monoclinic Pr2Co2Al (space group C2/c) | DFT (r2SCAN) | average Bader charge of Pr: 1.18 e | average Bader charge of Co: -1.24 e | average Bader charge of Al: 0.12 e
monoclinic C6H6CuN2O4 (space group C2/c) | r2SCAN+rVV10 | average Bader charge of Cu: 1.23 e | average Bader charge of C: 0.94 e | average Bader charge of O: -1.25 e | average Bader charge of N: -1.32 e | average Bader charge of H: 0.13 e
anti-ReO3 Cu3N | DFT (r2SCAN) | average Bader charge of Cu: 0.46 e | average Bader charge of N: -1.39 e
tetragonal Rb4InAsCl12 (space group P4/mmm) | r2SCAN+rVV10 | average Bader charge of Rb: 0.88 e | average Bader charge of In: 1.72 e | average Bader charge of As: 1.82 e | average Bader charge of Cl: -0.59 e
monoclinic TiNbS4 (space group P2/m) | r2SCAN+rVV10 | average Bader charge of Ti: 1.80 e | average Bader charge of Nb: 1.91 e | average Bader charge of S: -0.93 e
tetragonal Sc2MnSi2 (space group P4/mbm) | DFT (r2SCAN) | average Bader charge of Sc: 1.49 e | average Bader charge of Mn: -0.06 e | average Bader charge of Si: -1.46 e
trigonal CsScSnF6 (space group P3) | DFT (r2SCAN) | average Bader charge of Cs: 0.94 e | average Bader charge of Sc: 2.22 e | average Bader charge of Sn: 1.62 e | average Bader charge of F: -0.80 e
orthorhombic Sc6O (space group Pnma) | DFT (r2SCAN) | average Bader charge of Sc: 0.30 e | average Bader charge of O: -1.61 e
RbAu(SO4)2 (space group P-1) | DFT (r2SCAN) | average Bader charge of Rb: 0.92 e | average Bader charge of Au: 1.32 e | average Bader charge of S: 4.01 e | average Bader charge of O: -1.28 e
Ba2CoZn4 (space group I4/mmm) | DFT (r2SCAN) | average Bader charge of Ba: 1.21 e | average Bader charge of Co: -0.60 e | average Bader charge of Zn: -0.46 e
monoclinic Mg2Ag2Au3 (space group C2/m) | DFT (r2SCAN) | average Bader charge of Mg: 1.61 e | average Bader charge of Ag: -0.46 e | average Bader charge of Au: -0.77 e
rhombohedral Ti4Ge(PO4)6 (space group R3) | r2SCAN+U | average Bader charge of Ti: 2.51 e | average Bader charge of Ge: 1.46 e | average Bader charge of P: 3.91 e | average Bader charge of O: -1.46 e